DFT results

With r2SCAN+rVV10, we obtain for a shorted capacitor of polar (Pca21) HfO2 (001) between Mo(110) electrodes (8 cation planes thick, bcc Mo strained to fit the film, abrupt single-domain model, polarization counted from cubic fluorite, polarized from bottom to top, with one O moved from the film's outermost layer into the electrode at the top interface, one per 79 Å², neutral cell) (remark: not checked against measurements) a distance from the vacancy to the nearest O atom after relaxation of 1.84 angstrom, a distance from the vacancy to the nearest Mo atom after relaxation of 2.02 angstrom, a distance from the vacancy to the nearest Hf atom after relaxation of 1.96 angstrom and a distance of the migrated O to its nearest Mo in the relaxed structure of 2.01 angstrom.